DFT results

Crystal, Case, Method, Remark, "Al 2p ΔBE (initial state, defective minus perfect crystal, 5-atom average at 2.9 Å from the defect center) [eV]"
α-Al2O3, "pair made of a Ga-on-Al substitution and a Ga-on-Al substitution, charge state 0", DFT (r2SCAN), "such values missed their lab check, which had only other elements", -0.03